Simulation summary

r2SCAN with HSE06 band edges run on KCu4AsS4 (P21), K vacancy, in the growth that favours it most finished: E_form at the VBM (q = 0) = 1.29 eV, E_form at the VBM (q = -1) = 1.42 eV
r2SCAN run on LaYCuSi3 (Fmmm), (001) surface, ending in half a plane of La over 2 Si finished: WF = 2.52 eV
HSE06 run on monoclinic As1 Ge2 Hg2 P3 (#5), La_Hg finished: (0/+) defect level above the top of the valence band = 0.49 eV, (0/+) defect level below the bottom of the conduction band = 0.00 eV
HSE06 run on wurtzite zinc monoxide (#186), S_O–Sn_Zn finished: (0/2+) defect level above the top of the valence band = 2.52 eV, (0/2+) defect level below the bottom of the conduction band = 0.02 eV
r2SCAN+rVV10 run on C12H10Dy2O16 (P-1), (100) surface, ending in H over H, HO (out of DyCHO3), O (out of HO), H (out of HO), O, DyCO2 (out of DyCHO3), H and 2 C finished: surface energy = 0.46 J/m2
r2SCAN run on tetragonal La1 Ni2 P2 (101) (#139), terminated by P over Ni finished: P surface-atom displacement along the outward normal, referenced to the slab center = -0.05 Å
r2SCAN with HSE06 band edges run on cubic N12 P6 S1 Zn4 (#217), v_Zn, host decomposition products as atomic reservoirs finished: E_form at the VBM (q = +4) = 1.47 eV, E_form at the VBM (q = +3) = 1.64 eV, E_form at the VBM (q = +2) = 2.36 eV, E_form at the VBM (q = -1) = 5.67 eV, E_form at the VBM (q = -2) = 7.62 eV
r2SCAN run on rhombohedral Al8 Ge3 Sr14 (10-11) (#148), terminated by half a plane of Sr over Sr and, on the other side, terminated by half a plane of Sr over Al finished: averaged surface energy E_surf = 0.73 J/m2, directionally averaged mean tensile surface stress f = 0.1 N/m